- Ru(0001) with O preadsorbed in 25% of the hcp hollows (2×2) after an uptake of 4.0 × 10¹⁴ Cl atoms/cm², A = 1.01 nm² per surface cell: r2SCAN+rVV10 (remark: a rebuilt layer, which a real surface needn't reach; from a provisional projection) pre-modification mean ICOHP of intact back-bonds to O and Ru at surface Ru sites that receive 1 added Cl -1.58 eV, average ICOHP of intact back bonds to O and Ru after modification, for surface Ru bonded to 1 added Cl -1.57 eV